{"formula": "Cd5S2SeTe2", "sg": "I4mm", "xc": "WC", "density of states within about 0.2 eV of the Fermi level [states/eV per atom]": 0.169}